r²SCAN+rVV10 shifted to the HSE06 gap gives monoclinic TlGa2Cl8 [C2/m] a refractive index n_b at 589 nm of 2.01, a n (λ = 589 nm, E at 30° to a) of 2.08 and a n (λ = 589 nm, E at 41° to c) of 2.62.